First-principles data

LDA against the same structure gives Bi2O3 in Iba2 (compare: structure) a LDA energy relative to the lower-energy structure reported for its trial of 35 meV per atom.